| compound | symmetry | theory | remark | net magnetic moment [μB per atom] |
|---|---|---|---|---|
| Cu5InSe4 | P3m1, no. 156 | r2SCAN+rVV10 | - | 0.0 |
| Cu2GeMoO6 | Ima2, no. 46 | r²SCAN | - | 0.0 |
| Ti5Cu8Ga3 | Pm-3m, no. 221 | r²SCAN | - | 0.2 |
| ZrMn2Be3 | P6/mmm, no. 191 | r²SCAN | - | 0.0 |
| Ag5AlS4 | Ama2, no. 40 | r2SCAN+rVV10 | - | 0.0 |
| CuO | C2/c | r2SCAN+U | - | 0.0 |
| BeSi2O5 | Pmmn, no. 59 | HSE06 | - | 0.0 |
| AgZn2InSe4 | Pmn21, no. 31 | r2SCAN+rVV10 | - | 0.0 |
| Gd3O4 | Pnma, no. 62 | r2SCAN+rVV10 | - | 0.0 |
| AgZn3O4 | P42/mmc | r²SCAN | - | 0.0 |
| Ag(BF4)F | P4/n, no. 85 | r2SCANh | - | 0.0 |
| MnCoAl2 | Imma, no. 74 | r²SCAN | - | 0.0 |
| B2O2S | P-1, no. 2 | r²SCAN | - | 0.0 |
| Ca2V3O8 | C2/m | r2SCAN+U | the magnetic order is undecided | 0.2 |
| BaMgTiTe4 | I-4, no. 82 | r²SCAN | - | 0.0 |
| AlSiTe3 | P-31m, no. 162 | SCAN | - | 0.0 |
| MnFe2Zn | P4/mmm | r²SCAN | - | 2.2 |
| Fe3V2O8 | P-1, no. 2 | r2SCAN+U | - | 0.2 |
| W7Cr | Im-3m, no. 229 | revTPSS | - | 0.0 |
| Ca2SnPF3 | P-3m1, no. 164 | r²SCAN | - | 0.0 |
| NbCuSiSb | P2, no. 3 | r2SCAN+rVV10 | - | 0.0 |
| Ca3Fe2B4C4AsP | Aea2 | PBEsol | the magnetic order is undecided | 0.0 |
| La5Ni2As | Cc, no. 9 | r²SCAN | - | 0.0 |
| Na4MgIn2TiSe2S6 | C2/m | HSE06 | - | 0.0 |